Computed values

At the WC+SOC level, CaAg3B (P-6m2) (on the lattice of CaPt3B) shows a calculated band gap of 0.0 eV. According to ωB97X, MgHgZn2Te4 (P3m1) has a calculated band gap of 5.4 eV. According to GW (G0W0@HSE06), KTaF6 (R-3m) (on the lattice of TlTaF6) has a calculated band gap of 11.5 eV. According to DFT-LDA, Cs2Mg3Zr2S8 (P-1) has a calculated band gap of 1.9 eV. According to DD-r2SCANH, SnGeSi8 (Cm) has a calculated band gap of 0.9 eV. According to DD-RSH-CAM, C2HgN2S2 (C2/m) (under 0.5 GPa) has a calculated band gap of 4.7 eV. At the r2SCAN0 level, Zn2SeTe (R3m) (ε_biax = +1% in the (0001) plane) shows a calculated band gap of 2.5 eV. As measured, unstrained ZnSe0.5Te0.5 (alloy, F-43m) has a band gap of 2.12 eV. According to HSE06+D3(BJ), Sc2CF2 (R-3m) has a calculated band gap of 1.8 eV. According to hybrid DFT (HSE06), In2SnTe4S (P1) has a calculated band gap of 1.0 eV. At the hybrid DFT (HSE06) level, GaGeS (R-3m) shows a calculated band gap of 0.7 eV. At the DFT-LDA level, Tl2LiYI6 (Fm-3m) shows a calculated band gap of 2.2 eV. At the DFT (r2SCAN) level, TaZrCGe (P-6m2) shows a calculated band gap of 0.0 eV. At the hybrid DFT (HSE06) level, VCoSi (P-62m) shows a calculated band gap of 0.0 eV. At the hybrid DFT (HSE06) level, PdPtAuCu2 (Cm) (under 10 GPa) shows a calculated band gap of 0.0 eV. According to rev-vdW-DF2, Ti2Nb2SeS (Imma) has a calculated band gap of 0.0 eV. At the DFT (PBEsol) level, Sc2Hf2O7 (C2/m) shows a calculated band gap of 4.4 eV.